Computed values

## Si₀.₅Ge₀.₅(100)-(2×1):H (1 H per dimer atom), reaction Si-H* + BuSH → Si-SBu* + H2 (BuSH = butanethiol), surface cell area 1.22 nm², p = 10 Pa
transition-state theory on ωB97M-V//r²SCAN+rVV10 results
remark: not checked against measurements; one random arrangement of the alloy
decadic logarithm of the rate constant for release of the gaseous product from the surface in s⁻¹ at 250 °C: 12.3

## tungsten silicide (space group I4/mmm, no. 139), Mo diffusion by exchange with a vacancy, W sublattice, paired with V_W, rich limits at the elemental references or the onset of spontaneous vacancy formation, other compounds not considered
RPBE on r²SCAN geometries results
remark: the same calculation in r2SCAN missed its lab check; may not be converged with the cell's size; a structure wasn't relaxed in its final electronic state; an upper bound; diffusion in real samples may be far faster
Ea for diffusion, equilibrium cv, W-rich: 9.42 eV
Ea for diffusion, equilibrium cv, Si-rich: 8.51 eV